First-principles data

clean (111) facet of Cu, reaction Co(CO)3(NO) → Co(CO)2(NO)* + CO* at a full inhibitor layer of aniline (bound by aniline → C6H6N* + ½ H2; 5.4 per nm²), supercell area of 1.48 nm²; r2SCAN+rVV10 (remark: a surface atom is drawn up, over an unknown barrier; an unconfirmed saddle); QTAIM charge of the reacting Cu atom at the transition state 0.62 e; QTAIM charge of the reacting Co atom at the transition state 0.69 e; QTAIM charge of the reacting C atom at the transition state 1.02 e